Computed values

orthorhombic In3Sc7 (Immm) | r2SCAN | formation energy -0.42 eV per atom
orthorhombic ScLiGeO4 (Pnma), (010) surface plane | r2SCAN (remark: may be polar) | surface energy 1.41 J/m²
triclinic Fe2Li6O7 (P-1) | r²SCAN+U | computed least direct gap 1.52 eV
B20 RuGe (P213) | r2SCAN | electronic permittivity by r2SCAN 42.18
tetragonal In4Ag2Sc (I4/mmm) | r2SCAN | density 7.74 g/cm³ | energy above competing phases 182 meV/atom | cohesive energy 2.84 eV/atom | states at Fermi level 0.46 per eV per atom
rhombohedral P2Te3 (R-3m) | r²SCAN+D4 | shear modulus 23 GPa | Young's modulus 57 GPa
corundum-type Rh2O3 | HSE06 | computed band gap 2.55 eV; vs expt.: optical gap 1.22 eV (Rh2O3-I, corundum, indirect, weak transition near 830 nm, reflectance)
monoclinic SnSe2O8 (C2/c) | r²SCAN+rVV10 | lattice thermal conductivity along a at 300 K by the Boltzmann equation in r2SCAN 2.24 W/(m K) | lattice thermal conductivity along b at 300 K by the Boltzmann equation in r2SCAN 1.21 W/(m K) | lattice thermal conductivity along c at 300 K by the Boltzmann equation in r2SCAN 3.58 W/(m K) | free path beyond which half of the heat is carried at 300 K by the Boltzmann equation in r2SCAN 18.5 nm | mean lattice thermal conductivity with one isotope of each element at 300 K by the Boltzmann equation in r2SCAN 1.91 W/(m K) | share of the heat-carrying phonons' scattering that is by four-phonon collisions at 300 K by the Boltzmann equation in r2SCAN 17.5 %
tetragonal GaNdBaO4 (I4mm) | at 0 K, r²SCAN | largest clamped Pockels coefficient r 6.39 pm/V | largest clamped n³r over the permittivity along the field 2.07 pm/V | clamped n³r in the best direction 62.7 pm/V
Sc2BiSe (P63/mmc) | r²SCAN+rVV10 | density 6.74 g/cm³ | energy above competing phases 24 meV/atom | cohesive energy 4.76 eV/atom | states at Fermi level 0.63 per eV per atom
orthorhombic Ag2Mg10Ba (Fmmm), (001) surface plane | r2SCAN | work function 2.69 eV
melilite-type Be2Ho2GeO7 | the Bethe-Salpeter equation for an X-ray absorption spectrum (on r²SCAN's bands) (remark: at one of O's 3 sites) | cross-section at the first peak of the O K edge by the Bethe-Salpeter equation 1.56 Mb
orthorhombic Sn5Rh3Y2 (Cmc2_1) | phonons alone in r²SCAN, at 300 K | mean free path of electrons at 300 K in r2SCAN 5.8 nm
Ag3SbTe4 (C2/m) | r²SCAN+rVV10, for the best-conducting or the mean polarisation (remark: above a zero of ε1 at 2.11 eV that is too damped to count) | energy of the lowest plasmon for the best-conducting or the mean polarisation 14.87 eV
cubic Al2Ni6Lu3 (Im-3m) | r2SCAN | volume 15.2 Å³ per atom
cubic Co16Nb6Si7 (Fm-3m) | r2SCAN | bulk modulus 229 GPa
rhombohedral Al2CaSb2O7 (R32) | strained cells' stresses (r²SCAN) | longitudinal modulus, as AMSET was given it 108 GPa
tetragonal Cd8Au5 (I-42m), no spin | r2SCAN | density 12.26 g/cm³ | cohesive energy 2.11 eV/atom | states at Fermi level 0.172 per eV per atom
Mg3Nb6O11 (P-3m1) | r²SCAN with independent particles and HSE06's gap | spread of the onset of absorption between polarisations 0.00 eV | electronic permittivity by independent particles 7.71
monoclinic HgCu2SiTe2Se2 (C2) | r2SCAN | bulk modulus 59 GPa
orthorhombic SrLiSb (Pnma) | optB86b-vdW | magnetic moment 0.00 μB per atom
C36 Ni2Mg (P6_3/mmc), (10-11) surface plane | r²SCAN+rVV10 | surface energy 2.06 J/m²
orthorhombic KGe2N3 (Cmc2_1) | r2SCAN | electronic permittivity 4.88 | lowest optical vibration at Γ 139 cm⁻¹ | highest vibration at Γ, with the longitudinal shift 1067 cm⁻¹ | mean frequency of the polar vibrations 359 cm⁻¹
monoclinic RuZnLaSrO6 (Pc), (100) surface plane | r2SCAN (remark: may be polar) | surface energy 1.27 J/m²